monoclinic LaNa2O6Pu [P21/c]; DFT-r2SCAN; VB1–VB2 splitting in the spin channel of the VBM 0.00 eV